Simulation summary

At the MS-PBEl level, the (11-20) surface plane of CdSnAsSb (space group R3m, No. 160) (t_film = 6.7 Å) shows a density of states within about 0.2 eV of the Fermi level of 0.320 states/eV per atom. At the DFT-HSE06 level, calcium substituting for europium (Ca_Eu) in EuBi2O4Br (space group P4/mmm, No. 123) (1 out of 4) (remark: doubtful: it includes the strain energy of another functional's geometry) shows a substitution energy of 2.9 eV. At the DFT-r2SCAN level, Ag4In5 (space group C2/m, No. 12) shows an energy of formation of 0.0 eV/atom. At the DFT-HSE06 level, Ba2Pt4Ga3Sb (space group C222, No. 21) shows a density of states within about 0.4 eV of the Fermi level of 0.314 states/eV per atom. At the DFT-HSE06 level, the (100) surface plane of TaNb6Mo2 (space group C2/m, No. 12) (t_film = 14.6 Å) shows a work function of 3.7 eV. At the N12 level, Nb substituting for Ti in TiCu2Al (space group Fm-3m) (1 in 8) shows a density of states within about 0.4 eV of the Fermi level of 0.531 states/eV per atom. At the DFT-PBEsol level, the (100) surface plane of K3F2Br (space group Immm, No. 71) (t_film = 4.3 Å) shows a surface energy of 0.3 J/m2. At the rev-vdW-DF2 level, the (100) surface of BaIr2Sn2 (space group P4/nmm) (9.1 Å film) (remark: doubtful: it includes the strain energy of another functional's geometry) shows a surface energy of 1.0 J/m2.